DFT results

tetragonal K₄InPu₃O₁₂ in I4/mmm, #139 by r²SCAN -> net magnetic moment μ 0.00 μB/atom
HfMoSb4 in Cm by r²SCAN -> Sb 5p electron count per atom (filled states) 3.3, DOS-weighted average of E − EF over occupied Sb 5p states -3.36 eV
ThSbSe in P4/nmm by r²SCAN+rVV10 -> B0 87 GPa
monoclinic Mg₂AgAl₂ in C2/m, #12 by r²SCAN -> real part of the dielectric constant at a wavelength of 633 nm -26, optical dielectric constant (imaginary part, 633 nm) 36
orthorhombic Zr₂Pd₃Si₄ in Cmce, #64 by r²SCAN -> average Bader charge of Zr 1.50 e, average Bader charge of Pd -1.02 e, average Bader charge of Si 0.01 e
trigonal Pt₂RhTe₆ in P3̄1m, #162 by r²SCAN+rVV10 -> E_form -0.46 eV atom⁻¹
K3PaSe4 in Cmmm by r²SCAN+rVV10 shifted to the HSE06 gap -> calculated absorption onset energy minus bandgap 0.37 eV, absorption threshold for vertical transitions at α = 10 μm⁻¹ 2.93 eV, optical absorption coefficient for vertical transitions at a wavelength of 589 nm 0.00 per μm, ideal solar cell efficiency η (thickness L = 0.5 μm, direct absorption) 8.7 %
hexagonal Ra₃MnN₃ in P6₃/m, #176 by r²SCAN+rVV10 -> magnitude of the Mn spin magnetic moment with spin-orbit coupling 0.97 Bohr magnetons
Tl3Sc2UTe6 in C2/m by r²SCAN+rVV10 -> hole eff. mass (a direction) 4.2 m₀, hole effective mass along b 6.1 m₀, mh* (⊥ ab plane) 33 m₀
monoclinic Mg₅ZnCl₁₂ in C2/m, #12 by r²SCAN+rVV10 -> electric field gradient (EFG) Vzz at zinc nuclei 0.58 ×10²¹ V/m², asymmetry parameter of the electric field gradient at Zn 0.01, magnitude of the Zn quadrupole coupling constant 1.71 MHz, position of the highest-frequency peak in the zinc NQR spectrum 0.513 MHz
monoclinic CaAu₂Sn₃ in C2/m, #12 by r²SCAN -> worst-axis resistivity scaling figure of merit ρ0 × λ 27.0 ×10⁻¹⁶ Ω m²
monoclinic AgIn₅Ga in C2/c, #15 by r²SCAN -> Ga 4s electron count per atom (filled states) 1.3, DOS-weighted average of E − EF over occupied Ga 4s states -5.66 eV, Ga 4p electron count per atom (filled states) 2.0, DOS-weighted average of E − EF over occupied Ga 4p states -3.42 eV
monoclinic LiCuGeS₃ in P2₁/m, #11 by r²SCAN+SOC -> VB spin splitting 0.00 meV, coefficient α of the SOC-induced valence-band spin splitting 0.00 eV Å, spin splitting ΔCB 0.00 meV, conduction-band spin-splitting coefficient α 0.00 eV Å
tetragonal ScHf₂AlC in P4/mmm, #123 by r²SCAN -> imaginary part of the interband dielectric function at 3 eV 27, imaginary part of the interband dielectric function at 5 eV 6.9
Ta4Nb7 in P-1 by r²SCAN -> worst-axis resistivity scaling figure of merit ρ0 × λ 6.24 ×10⁻¹⁶ Ω m²
rhombohedral KCeBe₂H₈ in R3̄m, #166 by r²SCAN -> DOS effective mass md* of the conduction band 38 m₀, effective density of states in the conduction band at 300 K 5.8e+21 cm⁻³, spacing of the two lowest conduction bands in the spin channel of the CBM 0.00 eV, hole effective mass mh* 11 m₀, hole DOS mass mdh 9.0 m₀, effective density of states at the valence band edge at 300 K 6.7e+20 cm⁻³